At the r2SCAN meta-GGA level, NbNiAs [Pnma] shows a ρλ of 48.1 10⁻¹⁶ Ω m², a ρ0λ along the optimal transport axis of 45.9 10⁻¹⁶ Ω m², a product of bulk resistivity and mean free path along the least favourable axis of 51.8 10⁻¹⁶ Ω m² and a spin polarization P of the electric current (P < 0 for minority spin) of 0.00 %.